Computed values

optB88-vdW run on Al2ScAs3 (P-6m2), lead at the aluminum position, 12.5% Pb finished: density of states within about 0.4 eV of the Fermi level = 0.340 states/eV per atom
LAK run on MoZrN2 (P-6m2) finished: density of states within about 0.4 eV of the Fermi level = 0.370 states/eV per atom